Calculated properties

r2SCAN gives Ti2PdN (P63/mmc) a colour CIELAB (L*) of 76, a colour CIELAB (a*) of 9, a colour CIELAB (b*) of 0.00 and a colour CIELAB (C*) of 9. r2SCAN gives Mg$_2$ZrNbN$_4$ (P2/m, no. 10) a colour CIELAB (L*) of 51, a colour CIELAB (a*) of -1, a colour CIELAB (b*) of -20 and a colour CIELAB (C*) of 20.